First-principles data

1. monoclinic AlInBSb3 (#8): r2SCAN meta-GGA cell length a 7.332 Å, unit cell dimension b 4.230 Å, lattice constant c 10.63 Å, D_calc 5.217 g/cm^3, average nearest-neighbor distance ⟨dNN⟩ 2.521 Å, average bond length from In to its 4 closest atoms 2.756 Å